Calculated properties

With r²SCAN+rVV10, we obtain for glassy Ta$_{0.94}$Al$_{0.06}$O$_x$ (remark: a learned potential made the glass; this method failed its lab check; its conductivities tend to be low) a thermal conductivity (Allen-Feldman, 100 K) of 0.373 W m-1 K-1, a thermal conductivity (Allen-Feldman, 150 K) of 0.497 W m-1 K-1, a thermal conductivity (Allen-Feldman, 200 K) of 0.584 W m-1 K-1, a thermal conductivity (Allen-Feldman, 250 K) of 0.647 W m-1 K-1, a thermal conductivity (Allen-Feldman, 400 K) of 0.759 W m-1 K-1 and a thermal conductivity (Allen-Feldman, 500 K) of 0.797 W m-1 K-1.